Simulation summary

Heᵢ in Zr₅N₂ (space group C2/c) was studied in r²SCAN, where its He binding energy (one added atom) equals -2.36 eV, its excess volume of the cell with one added He atom over the pristine cell equals 4.8 Å^3 and its change in total magnetic moment of the cell on adding one He atom equals 0.00 μB.
Heᵢ in Ba₄AlSi₃ (space group Pmm2) was studied in r²SCAN, where its He binding energy (one added atom) equals -0.39 eV, its excess volume of the cell with one added He atom over the pristine cell equals 7.1 Å^3 and its change in total magnetic moment of the cell on adding one He atom equals -2.02 μB.
Heᵢ in rock-salt yttrium monosulfide was studied in r²SCAN (remark: in a cell of 16 atoms), where its He binding energy (one added atom) equals -1.81 eV and its excess volume of the cell with one added He atom over the pristine cell equals 8.0 Å^3.
Heᵢ in Ta₃AlC (space group Cmcm) was studied in r²SCAN, where its He binding energy (one added atom) equals -4.29 eV, its excess volume of the cell with one added He atom over the pristine cell equals 5.0 Å^3 and its change in total magnetic moment of the cell on adding one He atom equals 0.00 μB.
Heᵢ in Y₃Au₂Ga₃ (space group Cmcm) was studied in r²SCAN (remark: in a cell of 32 atoms), where its He binding energy (one added atom) equals -1.22 eV and its excess volume of the cell with one added He atom over the pristine cell equals 1.3 Å^3.
Heᵢ in Zr₈C₃N₂ (space group C2/m) was studied in r²SCAN, where its He binding energy (one added atom) equals -2.21 eV, its excess volume of the cell with one added He atom over the pristine cell equals 4.5 Å^3 and its change in total magnetic moment of the cell on adding one He atom equals 0.00 μB.
Within r²SCAN, Heᵢ in Pt₃Sn₂Sb₄ (space group Pm) is found to have a He binding energy (one added atom) of -1.46 eV, an excess volume of the cell with one added He atom over the pristine cell of 5.7 Å^3 and a change in total magnetic moment of the cell on adding one He atom of 0.00 μB.
Within r²SCAN, Heᵢ in Hf₂CN (space group R-3m) is found to have a He binding energy (one added atom) of -4.20 eV, an excess volume of the cell with one added He atom over the pristine cell of 5.4 Å^3 and a change in total magnetic moment of the cell on adding one He atom of 0.00 μB.